Calculations on an Ar_i center in GaInZnO4 (R3m) (atoms exchanged with reservoirs of the pure elements) with HSE06 (remark: a lower state may be missing; not checked against measurements) yield a formation energy with Fermi level in mid gap of 5.40 eV, a most stable charge with Fermi level in mid gap of 2 e, a formation energy with Fermi level at valence band top (charge +2) of 2.36 eV and a formation energy with Fermi level at valence band top (charge 0) of 6.39 eV.
With HSE06+rVV10 on r²SCAN+rVV10 geometries, we obtain for one Ir atom on free-standing pristine monolayer 1H-MoTe2 (remark: the same calculation in r2SCAN+rVV10 missed its lab check) a binding energy (at its deepest site, against the free atom, positive if bound) of 5.77 eV and an energy relative to the free atom (at the transition state for passing through) of -2.94 eV.
Calculations on the band of the symmetric N-H stretch of weakly hydrogen-bonded NH2 bonded to Si (5 modes per cell) at the reacting site before the step N-H* + Hf(NEtMe)4 → N-Hf(NEtMe)3* + HNEtMe on β-Si3N4(0001) with 6.0 NH2/nm² and 6.0 NH/nm² (1.5 nm² supercell) with r²SCAN+rVV10 (remark: not checked against measurements) yield an infrared intensity (per cell, field normal to the surface) of 0.0 km/mol.
With r²SCAN on r²SCAN+rVV10 geometries, we obtain for a surface O atom (bonded to H and 2 La, and to Hf of the adsorbate; level with the adsorbate-free surface's top heavy atom) beside the adsorbed product of the step O-H* + O-Hf(NMe2)3* → (O)2Hf(NMe2)2* + HNMe2 (earlier: Hf(NMe2)4 binds at O-H and loses NMe2 as HNMe2) on hydroxylated (0001) surface of hexagonal La2O3 with 10.0 OH groups per nm² (surface concentration Γ = 0.83 nm⁻²) (remark: one of several forms of this termination; the surface is metastable, as it has a lower form; the product may have lower forms; a little less sure, as it converged slowly) a Bader charge of O (with the core hole, counting its charge) of -0.84 e.
Calculations on aqueous Si-O scission with H2SO4 as the etching species (Si(OH)3-OSi(OH)3 cluster for SiO2) (3 additional explicit water molecules, 1 M preassociated etchant, associative pathway) with ωB97M-V/SMD//B3LYP-D4 (remark: this method missed its lab check) yield a Gibbs energy barrier at 25 °C (largest rise from the reactants or any minimum reached first) of 63.5 kJ/mol and a log10 of the Eyring rate per bond in s⁻¹ (25 °C, 1 mol/L of preassociated etchant) of 1.7.
Calculations on a H_i center in c-BN (q = +1, defect density 1×10²⁰ cm⁻³, RTA at 300 K, without phonon-carrier scattering) with r²SCAN + T-matrix and Boltzmann transport (remark: this method missed its lab check on dopants that give free carriers; the defect's scattering is probably a little low; rough, as an atom is too loosely held to be harmonic) yield a phonon frequency (below which 50% of the heat is carried) of 7.5 THz and a phonon mean free path (below which 50% of the heat is carried) of 190 nm.
Calculations on one NH3 molecule in hydrogenated amorphous silicon nitride (SiN:H) with 20% H (modelled as Si44N62H26) (at one cell's bottleneck, in a ring of 7 Si and 7 N atoms, centred 1.45 Å from the nearest atom of the undisturbed glass, closest contact H to H 1.67 Å) with r²SCAN on r²SCAN+rVV10 geometries (remark: not checked against measurements; the glass is a bond-switching model; bonds of the glass change; for the intact gas, which may also react with the glass; a lower path may be missing; counted from a lower form of the glass) yield a barrier to diffusion (highest point of the easiest path through the glass, relative to the lowest site) of 3.21 eV.
With scalar-relativistic r²SCAN, we obtain for an isolated V⁰–Lu⁰ atom pair (most stable electronic state found) a highest occupied orbital energy (0.7 Å apart) of -4.89 eV, a highest occupied orbital energy (0.8 Å apart) of -4.70 eV, a highest occupied orbital energy (0.9 Å apart) of -4.43 eV, a highest occupied orbital energy (1 Å apart) of -4.22 eV, a highest occupied orbital energy (1.1 Å apart) of -3.34 eV and a highest occupied orbital energy (1.2 Å apart) of -3.04 eV.
Calculations on an In atom (neighbours O at 2.07, 2.15, 2.21, 2.23 and 2.24 Å; nearest metal Zn at 3.16 Å; 5.44 Å from the defect) at an O vacancy (charge +1; the missing O was bonded to 1 In, 1 Ga and 1 Zn; nearest metals In at 2.3 Å, Zn at 2.3 Å, Ga at 2.6 Å, Zn at 3.2 Å and Ga at 3.6 Å) in amorphous In-Ga-Zn oxide (In:Ga:Zn = 1:3:2) with r²SCAN (remark: a learned potential made the glass; it may ionize in a larger cell; this form is never the stable one in HSE06) yield a net s spin on the atom (in its PAW sphere) of 0.003 electrons, a net p spin on the atom (in its PAW sphere) of 0.000 electrons and a net d spin on the atom (in its PAW sphere) of 0.000 electrons.
Calculations on the gas-phase reaction Pt(PF3)4 → Pt(PF3)3 + PF3 with CCSD(T)//PBE0-D3(BJ) (remark: not checked against measurements) yield a bond dissociation enthalpy at 298 K of 112.0 kJ/mol.
With scalar-relativistic r²SCAN, we obtain for an isolated Mg⁰–I⁰ atom pair (for the lowest-energy unrestricted determinant found) an expectation value of S² (1.1 Å apart) of 0.75, an expectation value of S² (1.2 Å apart) of 0.75, an expectation value of S² (1.3 Å apart) of 0.75, an expectation value of S² (1.4 Å apart) of 0.75, an expectation value of S² (1.5 Å apart) of 0.75 and an expectation value of S² (1.6 Å apart) of 0.75.
With ωB97M-V without VV10//ωB97X-D3(BJ), we obtain for gaseous ZrCl3(NC4H8) (name: trichloro(pyrrolidino)zirconium) a dipole moment of 3.96 D.
With r²SCAN+rVV10, we obtain for Cu5 on S-deficient monolayer MoS2 (freestanding, one S vacancy per 16 top S sites) (most stable configuration found, no reaction with the surface) (remark: this method missed its lab check) an energy per atom relative to the bulk metal of 1.15 eV and a binding energy per atom against free atoms (positive if bound) of 2.99 eV.
With r²SCAN-D4/SMD//B3LYP-D4, we obtain for the hydrolysis of the Ge–F bond in [GeF4–F]⁻ by H2O in aqueous solution (pure water, 3 explicit water molecules added, via the associative pathway) (remark: this method missed its lab check; the change with temperature is unreliable) a log10 of the Eyring rate per bond in s⁻¹ (80 °C, in pure water) of 3.7 and a log10 of the Eyring rate per bond in s⁻¹ (160 °C, in pure water) of 5.3.
With LAK with a full core hole on r²SCAN geometries, we obtain for an O atom (neighbours Zn at 1.94 Å (which has 4 O), Ga at 2.06 Å (5 O), Zn at 2.12 Å (5 O), In at 2.30 Å (5 O); 3.25 Å from the defect) at an O vacancy (charge 0; the missing O was bonded to 3 In and 1 Zn; nearest metals In at 1.8 Å, Zn at 1.8 Å, In at 2.5 Å, In at 3.1 Å and Zn at 3.6 Å) in amorphous In-Ga-Zn oxide (In:Ga:Zn = 4:2:3) (remark: such values missed their lab check; a learned potential made the glass) a shift of the onset of the O K-edge absorption (relative to the same atom without the defect) of 0.17 eV and a shift of the centroid of the O K-edge absorption (relative to the same atom without the defect) of -0.04 eV.
With PBE0-D3(BJ)/SMD//B3LYP-D4, we obtain for F⁻ attack on a Si(OH)3-OSiF3 cluster representing SiO2 with Si–O bond rupture in aqueous medium (with 3 extra explicit water molecules and 1 M etchant, via an associative route) (remark: this method missed its lab check) a Gibbs energy barrier at 25 °C (largest rise from the reactants or any minimum reached first) of 29.8 kJ/mol and a log10 of the Eyring rate per bond in s⁻¹ (25 °C, 1 mol/L of etchant) of 7.6.